Computed values

Formula	Space group	System	Theory	Result
NaGe2N3	Cm	-	r2SCAN	ion-clamped dielectric constant (r²SCAN) 4.75
HfNI	R-3m	-	r2SCAN+D3	ρ 8.56 g/cm3; energy relative to the most stable decomposition products 45 meV atom⁻¹
CuFeON(CN)₅	I4mm	-	r2SCAN	total magnetic moment per atom 0.00 μB per atom
Tl₂CdCl₄	P4/mmm	-	HSE06	calculated minimum direct band gap 3.41 eV
V₂SiO₆	Fdd2	-	r2SCAN+U	V/N 10.8 Å³/atom
NaU₂Br₆	P3̄	-	r2SCAN+rVV10	total magnetic moment per atom 0.78 μB per atom
Ba₂CuPdO₄	C2/m	-	r2SCAN+rVV10	total magnetic moment per atom 0.00 μB per atom
Lu2O2Se	P63/mmc	-	rev-vdW-DF2	V/N 16.3 Å³/atom
MgGaGe	P4/nmm	-	PBE	ρ 4.50 g/cm3; energy relative to the most stable decomposition products 124 meV atom⁻¹; cohesive energy (E_coh) 2.63 eV/atom; DOS(EF) 0.42 per eV per atom
tetragonal Fe₂As	-	-	PBE	formation energy from the elements -0.06 eV/atom
CrMoF₆	Fm3̄m	-	r2SCAN	ρ 3.56 g/cm3; energy relative to the most stable decomposition products 29 meV atom⁻¹; cohesive energy (E_coh) 4.63 eV/atom
Ni₆Be₃C	Cmmm	-	r2SCAN	V/N 9.2 Å³/atom
EuHPO₄	P2₁/m	-	r2SCAN+rVV10	calculated band gap Eg 0.81 eV
NaBiCo₂O₆	R3	-	r2SCAN	ρ 6.87 g/cm3; energy relative to the most stable decomposition products 105 meV atom⁻¹; cohesive energy (E_coh) 4.23 eV/atom
vacancy-ordered double perovskite Rb₂PdCl₆	-	-	HSE06	calculated minimum direct band gap 2.30 eV
RbReN₃Cl₅	Immm	-	r2SCAN+rVV10	calculated minimum direct band gap 0.96 eV
Mn₅Fe₂S₈	I4̄m2	-	r2SCAN+rVV10	formation energy from the elements -0.88 eV/atom
Na₂Ca₃Sb₄	P2₁/c	-	HSE06	calculated minimum direct band gap 1.14 eV
CoCuBe4	F-43m	-	r2SCAN	G-modulus 123 GPa; E 288 GPa
NaGeTaO₅	C2/c	-	r2SCAN	ρ 5.77 g/cm3; energy relative to the most stable decomposition products -10 meV atom⁻¹; cohesive energy (E_coh) 5.89 eV/atom
BaAlSiH	Pmn2₁	-	r2SCANh	calculated band gap Eg 1.28 eV
Ta₃ReOs₂Si₃	Ima2	-	PBE	V/N 15.0 Å³/atom
Na3Fe2PdO6	C2/m	-	r2SCAN+U	V/N 10.9 Å³/atom
LiV2F7	C2/c	-	r2SCAN+rVV10	V/N 11.1 Å³/atom
ordered Cd₀.₅Zn₀.₅S	I4̄2d	-	r2SCANh	total magnetic moment per atom 0.00 μB per atom
NbBS	P3̄m1	-	r2SCAN	V/N 14.7 Å³/atom
LiV₂O₅F	Cm	-	r2SCAN+U	V/N 11.3 Å³/atom
KLaS₂	R3̄m	gap: HSE06	the Bethe-Salpeter equation (on r2SCAN's bands, from HSE06's gap)	first bright exciton energy (based on the HSE06 gap) 3.24 eV
RuTcBr₂Cl₄	C2/m	-	r2SCAN+rVV10	calculated minimum direct band gap 0.58 eV
Cs₃PO₃S	P2₁/m	-	G0W0@r2SCAN	calculated minimum direct gap minus fundamental gap from G0W0, excluding exciton binding 0.09 eV
MnSeO₄·H₂O	C2/c	-	r2SCAN+U	calculated minimum direct band gap 2.82 eV
GdPt2HgIn6	I4/mmm	-	r2SCAN	largest atomic magnetic moment 7.19 μB; μ0M 0.00 T; magnitude of the spin polarisation P at the Fermi energy 0.0 %; E(lowest non-FM order) − E(FM) -2 meV per magnetic atom